the reaction Ru(CH2CHCH2)2(cod)* + O* → Ru(CH2CHCH2)(CH2CHCH)(cod)* + OH* on Ru(0001), cod: 1,5-cyclooctadiene by RPBE//rev-vdW-DF2 (remark: a lower path, on which other bonds change too, may exist) -> activation energy relative to the separately adsorbed reactants 1.25 eV